| Formula | Symmetry | Case | Theory | Result |
|---|---|---|---|---|
| sapphire (Al2O3) | - | C_O–C_O center, net charge 0, spin quantum number 1, approx. C1 local symmetry | HSE06 hybrid DFT | net spin on all the Al atoms 0.44 electrons; net spin on all the C atoms 1.30 electrons; net spin on all the O atoms 0.26 electrons |
| wurtzite AlN | P63mc, No. 186 | Li_Al–S_N center, net charge +1, S = 1 spin state, roughly Cs-symmetric | HSE06 hybrid DFT | net spin on all the Al atoms 0.03 electrons; net spin on all the Li atoms 0.06 electrons; net spin on all the N atoms 1.80 electrons; net spin on all the S atoms 0.11 electrons |